Simulation summary

| Compound | Space group | System | Method | Energy of formation [eV] |
|---|---|---|---|---|
| Hf₂SSe₂Te | P3m1 | neutral Se-site vacancy (site 1 of 2), 24-atom cell, from the pure elements | r2SCAN+D3(BJ) | 4.3 |